Calculated properties

Compound & Space group & Case & Theory & Remark & Result \\
\hline
Mo5Ag & P2/m, No. 10 & (100) slab, thickness t = 10.7 Å & hybrid DFT (HSE06) & - & E_vac − E_F 3.81 eV \\
A15 Nb3Pt & - & point defect Gd_{Nb}, sublattice concentration 1/24 & DFT (PBEsol) & - & lattice parameter a 5.155 angstrom; ⟨d⟩ from the doped site to its 14 NNs 3.050 angstrom; relative change in mean atomic volume 1.349 % \\
Mn2GeI6 & P-31m, No. 162 & sheet, 2 ML & SCAN+rVV10 & not the ground state & E_vac − E_CBM 3.50 eV \\
AlIn3O6 & Imm2 & - & DFT (r2SCAN) & - & ΔH_f -1.96 eV atom⁻¹ \\
ordered In0.125Ga0.875P0.25As0.75 & Cm, No. 8 & point defect Bi_{As} (site 3 of 6), sublattice concentration 1/12 & r2SCAN+D3(BJ)-ATM+SOC & doubtful: it includes the strain energy of another functional's geometry & substitution energy 1.37 eV \\
VMnGa & I4mm, No. 107 & - & DFT (PBEsol) & without LO-TO splitting & highest optical phonon frequency at Γ 348 cm^-1 \\
AcHO2 & P21 & (100) surface, 12.7 Å film & hybrid DFT (HSE06) & - & film thickness t from the outermost nuclear positions 12.67 angstrom; minimum interatomic distance 0.959 angstrom \\
ScNi9Ge2 & P4/mmm, No. 123 & point defect Sn_{Ge}, sublattice concentration 1/8 & AM05 & - & near-Fermi-level density of states (DOS, window half-width ≈ 0.4 eV) 0.821 states/eV per atom \\
SrCaSb2O2Se3 & Cm, No. 8 & - & hybrid DFT (HSE06) & - & median optical transition energy E_med 3.220 eV \\
ordered In0.375Al0.625N & Cm, No. 8 & - & r2SCAN+D3(BJ) & - & calculated maximum gap around the Fermi energy 2.118 eV; calculated energy of the lowest unoccupied state relative to the highest occupied state 2.118 eV \\
In3GaAl2P6 & C222 & - & MS0 & - & ΔH_f -0.45 eV atom⁻¹ \\
CsNaPo & P4/nmm, No. 129 & (100) slab, thickness t = 10.7 Å & DFT (LDA) & - & E_surf 0.35 J m-2 \\
ScAl2Si & I-4m2, No. 119 & (100) slab, thickness t = 9.7 Å & r2SCAN+D3(BJ) & - & E_vac − E_F 3.89 eV \\
GeO2 & I-4, No. 82 & point defect Al_{Ge}, sublattice concentration 1/12 & DD-r2SCANH & - & calculated energy of the lowest unoccupied state relative to the highest occupied state 4.665 eV; total spin moment m_s of the cell 1 μB; max. atomic spin moment m_s 0.476 μB \\
ordered Mo1.5W0.5Ru5Cu & Imm2, No. 44 & - & PET-OMAD-S (machine-learned potential) & - & G_H 126.6 GPa; VRH-averaged elastic modulus E 330.9 GPa; ω_max(Γ) of the simulation cell 262.8 cm^-1; enthalpy of mixing ΔH_mix from the Amm2 end members W2Ru5Cu and Mo2Ru5Cu 0.279 meV per atom; isotropic Poisson ratio (VRH) 0.307; aggregate compressional wave velocity V_P 6.074 km s⁻¹ \\
Al2NP & P-4m2, No. 115 & - & hybrid DFT (HSE06) & doubtful: the average over energy may be far from the value at the Fermi level itself, and can even change the other way & near-Fermi-level density of states (DOS, window half-width ≈ 0.4 eV) 0.079 states/eV per atom \\